WC predicts that PdZnAl4 in I422 has a density of states within about 0.2 eV of the Fermi level of 0.360 states/eV per atom.
DFT (PBE) predicts that PtAl(101) surface in P4/mmm, No. 123 (12.8 Å film) has a density of states within about 0.2 eV of the Fermi level of 0.279 states/eV per atom.
DFT (LDA) gives a (111) film of ThTl3 (about 11 Å thick, with Y for the outermost Th) (remark: doubtful) a density of states within about 0.2 eV of the Fermi level of 0.719 states/eV per atom.
DFT (PBEsol) gives a (110) surface slab of CuGaAl (about 8 Å thick, with In for the outermost Al) a density of states within about 0.2 eV of the Fermi level of 0.438 states/eV per atom.